{"formula": "substrate-free 1L 2H-MoSe₂ with one Ni adatom", "xc": "r2SCAN+rVV10", "remark": "not checked against measurements", "neutral-state formation energy with face-centred cubic nickel as the reference phase [eV]": 2.00}
{"formula": "amorphous indium zinc oxide with an atomic In:Zn ratio of 5:1", "case": "O atom (neighbours Zn at 2.01 Å (which has 4 O), In at 2.09 Å (6 O), In at 2.13 Å (6 O), In at 2.35 Å (6 O)), quenched, defect-free, sample ID 1", "xc": "r2SCAN ΔSCF", "remark": "not checked against measurements; a learned potential made the glass", "XPS chemical shift ΔE_b of the O 1s level relative to its mean in the defect-free film [eV]": 0.11}
{"formula": "the gas-phase reaction WCl3(OiPr)3 → WCl2(OiPr)3 + Cl", "xc": "a collision-limit estimate on r2SCAN-D4//PBE0-D3(BJ)", "remark": "not checked against measurements; the functionals disagree widely", "log10 of the upper limit to the high-pressure-limit rate constant (s⁻¹) at 200 °C": -18.2, "log10 of the upper limit to the high-pressure-limit rate constant (s⁻¹) at 300 °C": -12.0, "log10 of the upper limit to the high-pressure-limit rate constant (s⁻¹) at 400 °C": -7.6}
{"formula": "Ca-doped rock-salt MgO (1 Ca replacing Mg in 16 formula units)", "case": "stress-free, space group Im-3m", "xc": "r2SCAN+rVV10", "remark": "not checked against measurements", "Ca effective coordination number": 6, "maximum deviation of calcium from its ideal crystallographic position [Å]": 0.00, "maximum deviation of oxygen from its ideal crystallographic position [Å]": 0.10}